Computed values

With HSE06 hybrid DFT, we obtain for a Si vacancy near the interface of nitrided SiO2 on Si(110) (2.7 Å into the Si from interface 1, at a site bonded to 4 Si) (remark: one site in one model; shallow levels aren't counted; a nearby site is lower; a lower state of another sort isn't counted; the defect moves or rebonds away from this site; includes a wider rearrangement of the stack; its rebonding leaves an atom further out short of a bond) a most stable defect charge state with the Fermi energy at the top of the silicon valence band of 1 e and a q at EF = E_CBM of Si of 0.00 e.